- surface-bound Ni(PF3)4 on aluminum-terminated Ni2Al3(10-11): detailed balance with unit sticking on optB88-vdW//rev-vdW-DF2 (remark: the same calculation in rev-vdW-DF2 missed its lab check on binding energies) log10 of the desorption rate constant in s⁻¹ (200 °C) 10.3, log10 of the desorption rate constant in s⁻¹ (300 °C) 11.4, log10 of the desorption rate constant in s⁻¹ (400 °C) 12.1
- Al(CH3)2Cl adsorbed on Al/Cu-terminated η2-CuAl(001) (axes b < c < a): detailed balance with unit sticking on RPBE//rev-vdW-DF2 (remark: the same calculation in rev-vdW-DF2 missed its lab check on binding energies) log10 of the desorption rate constant in s⁻¹ (200 °C) 10.6, log10 of the desorption rate constant in s⁻¹ (300 °C) 11.8, log10 of the desorption rate constant in s⁻¹ (400 °C) 12.7
- AlI3 adsorbed on Al-terminated D023-ZrAl3(110): detailed balance with unit sticking on optB88-vdW//rev-vdW-DF2 (remark: the same calculation in rev-vdW-DF2 missed its lab check on binding energies; some starts fell apart, so it may be short-lived) log10 of the desorption rate constant in s⁻¹ (200 °C) -8.9, log10 of the desorption rate constant in s⁻¹ (300 °C) -4.4, log10 of the desorption rate constant in s⁻¹ (400 °C) -1.3
- surface-bound Al(CH3)3 on aluminum-terminated NiAl(100): detailed balance with unit sticking on optB88-vdW//rev-vdW-DF2 (remark: the same calculation in rev-vdW-DF2 missed its lab check on binding energies; some starts fell apart, so it may be short-lived) log10 of the desorption rate constant in s⁻¹ (200 °C) 3.7, log10 of the desorption rate constant in s⁻¹ (300 °C) 6.2, log10 of the desorption rate constant in s⁻¹ (400 °C) 8.0
- AlH(CH3)I on the Al/Cu-terminated (101) facet of the θ phase of CuAl2: detailed balance with unit sticking on optB88-vdW//rev-vdW-DF2 (remark: the same calculation in rev-vdW-DF2 missed its lab check on binding energies) log10 of the desorption rate constant in s⁻¹ (200 °C) 1.0, log10 of the desorption rate constant in s⁻¹ (300 °C) 3.8, log10 of the desorption rate constant in s⁻¹ (400 °C) 5.8